Computed values

La4Ag3Au (space group P4/mmm) by r2SCAN => Au 5d electron count per atom (filled states) 9.5, band center ε_5d − E_F of occupied Au states -4.88 eV
LaPd4Cu (space group #187) by r2SCAN => Cu 3d electron count per atom (filled states) 9.7, band center ε_3d − E_F of occupied Cu states -2.49 eV
Ba2CaAu2 (space group #127) by r2SCAN => Ba 5p electron count per atom (filled states) 6.0, band center ε_5p − E_F of occupied Ba states -14.24 eV, Au 5d electron count per atom (filled states) 9.9, band center ε_5d − E_F of occupied Au states -4.68 eV
K3TiOF5 (space group Cm) by r2SCAN => K 3p electron count per atom (filled states) 6.0, occupied K 3p band center relative to the valence band maximum -10.57 eV, Ti 3d electron count per atom (filled states) 1.9, occupied Ti 3d band center relative to the valence band maximum -2.35 eV, O 2p electron count per atom (filled states) 4.9, occupied O 2p band center relative to the valence band maximum -0.22 eV
BaPtIn3 (space group #107) by r2SCAN => In 5p electron count per atom (filled states) 2.2, band center ε_5p − E_F of occupied In states -2.68 eV
CrAu4 (space group I4/m) by r2SCAN => Cr 3d electron count per atom (filled states) 5.0, band center ε_3d − E_F of occupied Cr states -1.59 eV, Au 5d electron count per atom (filled states) 9.7, band center ε_5d − E_F of occupied Au states -4.58 eV
NpP2S6 (space group P42/m) by r²SCAN+rVV10 => Np 6d electron count per atom (filled states) 2.3, Np 5f electron count per atom (filled states) 3.9, occupied Np 5f band center relative to the valence band maximum -0.89 eV, P 3p electron count per atom (filled states) 2.9, S 3p electron count per atom (filled states) 4.4, occupied S 3p band center relative to the valence band maximum -2.40 eV
Sr2CaPd4Bi3 (space group #115) by r²SCAN+rVV10 => Pd 4d electron count per atom (filled states) 9.5, band center ε_4d − E_F of occupied Pd states -2.97 eV, Bi 6s electron count per atom (filled states) 1.7, band center ε_6s − E_F of occupied Bi states -11.34 eV, Bi 6p electron count per atom (filled states) 3.9, band center ε_6p − E_F of occupied Bi states -2.93 eV
Zr3NbBi (space group #12) by r2SCAN => Bi 6p electron count per atom (filled states) 3.6, band center ε_6p − E_F of occupied Bi states -3.19 eV
RbAg2TaCl8 (space group #2) by r²SCAN+rVV10 => Rb 4p electron count per atom (filled states) 6.0, occupied Rb 4p band center relative to the valence band maximum -10.06 eV, Ag 4d electron count per atom (filled states) 9.9, occupied Ag 4d band center relative to the valence band maximum -2.17 eV, Ta 5d electron count per atom (filled states) 3.3, Cl 3p electron count per atom (filled states) 5.4
Ti5Nb (space group Cmmm) by r2SCAN => Ti 3d electron count per atom (filled states) 2.9, band center ε_3d − E_F of occupied Ti states -1.09 eV, Nb 4d electron count per atom (filled states) 4.6, band center ε_4d − E_F of occupied Nb states -1.52 eV
Y2Ir2Ga (space group #71) by r2SCAN => Y 4d electron count per atom (filled states) 2.0, band center ε_4d − E_F of occupied Y states -2.81 eV, Ir 5d electron count per atom (filled states) 8.1, band center ε_5d − E_F of occupied Ir states -2.78 eV, Ga 4s electron count per atom (filled states) 1.2, band center ε_4s − E_F of occupied Ga states -7.30 eV
BaLa3Ti4O12 (space group #1) by r²SCAN+U => Ba 5p electron count per atom (filled states) 5.8, occupied Ba 5p band center relative to the valence band maximum -12.97 eV, La 5d electron count per atom (filled states) 1.1, occupied La 5d band center relative to the valence band maximum -5.36 eV, La 4f electron count per atom (filled states) 0.2, occupied La 4f band center relative to the valence band maximum -4.36 eV
La2Rh2Zn (space group C2/c) by r2SCAN => La 5d electron count per atom (filled states) 2.3, band center ε_5d − E_F of occupied La states -2.33 eV, La 4f electron count per atom (filled states) 0.2, band center ε_4f − E_F of occupied La states -2.00 eV, Rh 4d electron count per atom (filled states) 8.4, band center ε_4d − E_F of occupied Rh states -2.43 eV
K2AuSb (space group #63) by r²SCAN+rVV10 => K 3p electron count per atom (filled states) 6.0, occupied K 3p band center relative to the valence band maximum -14.73 eV, Au 5d electron count per atom (filled states) 9.8, occupied Au 5d band center relative to the valence band maximum -3.69 eV, Sb 5s electron count per atom (filled states) 1.7, occupied Sb 5s band center relative to the valence band maximum -8.51 eV
Ba2Zn3In4Sn (space group #115) by r2SCAN => In 5p electron count per atom (filled states) 2.8, band center ε_5p − E_F of occupied In states -2.42 eV, Sn 5s electron count per atom (filled states) 1.4, band center ε_5s − E_F of occupied Sn states -7.51 eV, Sn 5p electron count per atom (filled states) 3.0, band center ε_5p − E_F of occupied Sn states -3.05 eV
W4Cr9 (space group #166) by r2SCAN => W 5d electron count per atom (filled states) 4.9, band center ε_5d − E_F of occupied W states -2.71 eV, Cr 3d electron count per atom (filled states) 5.1, band center ε_3d − E_F of occupied Cr states -2.23 eV
Y3Mg3AgGa2 (space group #189) by r2SCAN => Y 4d electron count per atom (filled states) 2.2, band center ε_4d − E_F of occupied Y states -1.47 eV, Ag 4d electron count per atom (filled states) 9.8, band center ε_4d − E_F of occupied Ag states -5.28 eV, Ga 4s electron count per atom (filled states) 1.3, band center ε_4s − E_F of occupied Ga states -6.11 eV
Y2Pt2BiSb (space group #6) by r2SCAN => Bi 6p electron count per atom (filled states) 3.6, band center ε_6p − E_F of occupied Bi states -3.41 eV, Sb 5s electron count per atom (filled states) 1.6, band center ε_5s − E_F of occupied Sb states -10.31 eV, Sb 5p electron count per atom (filled states) 3.6, band center ε_5p − E_F of occupied Sb states -3.64 eV
Cs2CuAuH6 (space group #139) by r2SCAN => H 1s electron count per atom (filled states) 1.4, occupied H 1s band center relative to the valence band maximum -3.22 eV
NiCu5Zn6 (space group Immm) by r2SCAN => Ni 3d electron count per atom (filled states) 9.1, band center ε_3d − E_F of occupied Ni states -1.67 eV, Cu 3d electron count per atom (filled states) 9.8, band center ε_3d − E_F of occupied Cu states -3.40 eV, Zn 3d electron count per atom (filled states) 10, band center ε_3d − E_F of occupied Zn states -7.66 eV
ScTiBe2Si2 (space group #164) by r2SCAN => Sc 3d electron count per atom (filled states) 1.9, band center ε_3d − E_F of occupied Sc states -1.83 eV, Ti 3d electron count per atom (filled states) 2.9, band center ε_3d − E_F of occupied Ti states -1.95 eV, Si 3p electron count per atom (filled states) 2.9, band center ε_3p − E_F of occupied Si states -3.39 eV
HfZr5P6 (space group #12) by r2SCAN => Hf 5d electron count per atom (filled states) 3.1, Zr 4d electron count per atom (filled states) 3.1, band center ε_4d − E_F of occupied Zr states -3.61 eV, P 3p electron count per atom (filled states) 3.8, band center ε_3p − E_F of occupied P states -4.25 eV
RbTlV2O6 (space group C2/c) by r2SCAN => Rb 4p electron count per atom (filled states) 6.0, occupied Rb 4p band center relative to the valence band maximum -8.49 eV, Tl 6s electron count per atom (filled states) 1.9, occupied Tl 6s band center relative to the valence band maximum -2.42 eV, Tl 6p electron count per atom (filled states) 0.4, occupied Tl 6p band center relative to the valence band maximum -2.62 eV
Ba4Se3 (space group #166) by r²SCAN+rVV10 => Ba 5p electron count per atom (filled states) 6.0, band center ε_5p − E_F of occupied Ba states -14.64 eV, Se 4p electron count per atom (filled states) 5.5, band center ε_4p − E_F of occupied Se states -3.52 eV
IrSbS (space group #61) by r2SCAN => Ir 5d electron count per atom (filled states) 8.0, occupied Ir 5d band center relative to the valence band maximum -2.60 eV, Sb 5s electron count per atom (filled states) 1.6, occupied Sb 5s band center relative to the valence band maximum -9.30 eV, Sb 5p electron count per atom (filled states) 3.0, occupied Sb 5p band center relative to the valence band maximum -3.54 eV
CaCr2HfO6 (space group #146) by r²SCAN+U => Cr 3d electron count per atom (filled states) 4.1, occupied Cr 3d band center relative to the valence band maximum -2.19 eV, Hf 5d electron count per atom (filled states) 1.7, occupied Hf 5d band center relative to the valence band maximum -4.11 eV, O 2p electron count per atom (filled states) 5.1, occupied O 2p band center relative to the valence band maximum -3.19 eV
C3H6N14O2 (space group #2) by r²SCAN+rVV10 => C 2p electron count per atom (filled states) 2.0, occupied C 2p band center relative to the valence band maximum -5.89 eV, H 1s electron count per atom (filled states) 0.5, occupied H 1s band center relative to the valence band maximum -7.89 eV, O 2p electron count per atom (filled states) 4.5, occupied O 2p band center relative to the valence band maximum -3.76 eV
Sc2Zn6Ge3 (space group #189) by r2SCAN => Sc 3d electron count per atom (filled states) 2.0, band center ε_3d − E_F of occupied Sc states -2.19 eV, Zn 3d electron count per atom (filled states) 10, band center ε_3d − E_F of occupied Zn states -8.20 eV, Ge 4s electron count per atom (filled states) 1.6, band center ε_4s − E_F of occupied Ge states -9.52 eV
Rb3HIBr (space group #12) by r²SCAN+rVV10 => Br 4p electron count per atom (filled states) 5.8, occupied Br 4p band center relative to the valence band maximum -3.01 eV
ScHf2Sn (space group Cmcm) by r2SCAN => Sn 5p electron count per atom (filled states) 3.4, band center ε_5p − E_F of occupied Sn states -2.35 eV
Ti6Nb2V (space group #12) by r2SCAN => Ti 3d electron count per atom (filled states) 2.9, band center ε_3d − E_F of occupied Ti states -1.18 eV, Nb 4d electron count per atom (filled states) 4.5, band center ε_4d − E_F of occupied Nb states -1.59 eV, V 3d electron count per atom (filled states) 3.9, band center ε_3d − E_F of occupied V states -1.38 eV